At the PBEsol level, NaRb2 (P-3m1, No. 164) shows a density of states N(E) averaged over approximately E_F ± 0.4 eV of 0.705 states/eV per atom and an enthalpy of mixing ΔH_mix with respect to pure Im-3m rubidium and Im-3m sodium of 23.33 meV per atom. At the vdW-DF-C09 level, CsCl-type AuMg shows a density of states N(E) averaged over approximately E_F ± 0.4 eV of 0.276 states/eV per atom.